1. Mg2Mo3O8 (P63mc, #186), compare: elements: RPBE RPBE band gap 1.74 eV